{"compound": "hydroxylated α-Al2O3 (0001) facet with bridge-bonded OH at a surface concentration of 15.3/nm²", "system": "Br atom (bonded to Ga; accepting 2 H bonds from O; one of 3 alike) of intact adsorbed GaBr3, surface coverage 0.73 nm⁻²", "method": "PBEsol ΔSCF on r2SCAN+rVV10 geometries", "remark": "not checked against measurements", "ΔBE(Br 3d5/2) vs. Br bonded to Ga in GaBr3(g) [eV]": -2.40}
{"compound": "clean NiSi(010) (Pnma setting, b the shortest axis)", "system": "Br atom (bonded to Si of the surface) of reacted TiBr4 (split into Br3Ti (on Ni and Si) and Br (on Si)), surface coverage 0.89 nm⁻²", "method": "PBEsol ΔSCF on r2SCAN+rVV10 geometries", "remark": "not checked against measurements; the thin slab distorts; the surface is metastable, as it has a lower form; other products may be lower", "Br 3d5/2 BE shift (after adding the work function of the surface without adsorbates, reference: Br attached to Ti in TiBr4 vapor) [eV]": -2.44}
{"compound": "Ir(111) slab with a p(2×2) array of O adatoms in threefold fcc positions (¼ monolayer)", "system": "Br atom (bonded to Ti) of intact adsorbed TiBr4, surface coverage 0.98 nm⁻²", "method": "RPBE ΔSCF on r2SCAN+rVV10 geometries", "remark": "not checked against measurements; at best metastable, as a reacted form is lower; a bond of the surface opens", "Br 3d5/2 BE shift (after adding the work function of the surface without adsorbates, reference: Br attached to Ti in TiBr4 vapor) [eV]": -2.00}